First-principles data

compound & symmetry & method & remark & ΔH$_{mix}$ relative to Pd$_{2}$CuIn$_{3}$ (P4/mmm) and Pd$_{2}$NiIn$_{3}$ (P4/mmm) [meV atom⁻¹] \\
\hline
Pd4CuNiIn6 & I4/mmm & DFT (LDA) & doubtful: it includes the strain energy of another functional's geometry & -0.738 \\